DFT results

a-Si:H with C_H = 10 at.% (simulation cell: H12Si108), reaction Si-Si + HBr → Si-Br + H-Si of one molecule with one Si-Si bond, at one 2.29 Å bond picked as typical, with the attacked Si bonded to 1 H and 3 Si, and the leaving Si to 4 Si at angles of 103°, 113° and 123° to the bond, at the transition state / r²SCAN+rVV10 (remark: a learned potential made the glass; the attacked bond doesn't fully break) / QTAIM charge of the attacked Si center: 0.33 e / net Bader charge on the departing Si: -0.21 e / partial charge (Bader) on the molecule's Br: -0.39 e / partial charge (Bader) on the transferred H: -0.03 e
carbon-doped oxide (SiCOH) with one CH3 for every three Si (amorphous Si30C10O55H30 model), reaction Si-CH3 + H2S → Si-SH + CH4 of one molecule with one Si-CH3 bond, one low-TS site: 1.84 Å Si–C bond, target Si with 3 O and 1 C nearest neighbours, departing C with 3 H and 1 Si nearest neighbours at angles of 109°, 111° and 112° to the bond, prior to the molecule's approach / r²SCAN+rVV10 (remark: the glass is a bond-switching model) / QTAIM charge of the attacked Si center: 3.16 e / net Bader charge on the departing C: -0.76 e
hydrogenated amorphous silicon carbide (SiC:H) with 42% H (modelled as Si40C44H60), reaction Si-CH3 + CH3OH → Si-OCH3 + CH4 of one molecule with one Si-CH3 bond, at one 1.89 Å bond picked as typical, with the attacked Si bonded to 4 C, and the leaving C to 3 H and 1 Si at angles of 111°, 111° and 112° to the bond, in the product / r²SCAN+rVV10 (remark: the glass is a bond-switching model) / QTAIM charge of the attacked Si center: 2.85 e / partial charge (Bader) on the molecule's O: -1.40 e
amorphous SiOCN with 11% H (modelled as Si40O40N18C10H14), reaction Si-O + HCl → Si-Cl + H-O of one molecule with one Si-O bond, at one 1.62 Å bond picked for a low transition state, with the attacked Si bonded to 3 O and 1 N, and the leaving O to 2 Si at an angle of 111° to the bond, before the molecule comes / r²SCAN+rVV10 (remark: the glass is a bond-switching model) / QTAIM charge of the attacked Si center: 3.22 e / net Bader charge on the departing O: -1.63 e
P-doped amorphous SiO2 (PSG) with eight Si atoms for every P atom (simulation cell Si32P4O74), reaction Si-O + CH3OH → Si-OCH3 + H-O of one molecule with one Si-O bond, at one 1.63 Å bond picked for a low transition state and for a low product, with the attacked Si bonded to 4 O, and the leaving O to 2 Si at an angle of 126° to the bond, before the molecule comes / r²SCAN+rVV10 (remark: the glass is a bond-switching model) / QTAIM charge of the attacked Si center: 3.26 e / net Bader charge on the departing O: -1.63 e
BPSG oxide with atomic ratios B/Si = 3/14 and P/Si = 2/14 (simulation cell Si28B6P4O75), reaction Si-O + HCl → Si-Cl + H-O of one molecule with one Si-O bond, before gas exposure, at one 1.61 Å bond chosen for a low TS, where the attacked Si is 4-fold coordinated by O and the leaving O is 2-fold coordinated by Si with a bond angle of 140° / r²SCAN+rVV10 (remark: the glass is a bond-switching model) / QTAIM charge of the attacked Si center: 3.28 e / net Bader charge on the departing O: -1.62 e